compound & case & theory & remark & log10 k (k in s⁻¹) at 400 °C & log10 k (k in s⁻¹) at 600 °C & log10 k (k in s⁻¹) at 800 °C & log10 k (k in s⁻¹) at 1000 °C \\
\hline
otherwise H-covered Si(001)-2×1 & reaction Si2H5* + H* → SiH2* + SiH4(g) (elimination from an adsorbed fragment; the group's SiH3 leaves with the other site's H, and its Si atom bonds to that site) at the two atoms of one dimer (Si-Si2H5 and Si-H), 2.36 nm² cell & transition-state theory on HSE06-D3(BJ)//r2SCAN+rVV10 & not checked against measurements & -4.8 & -0.4 & 2.3 & 4.2 \\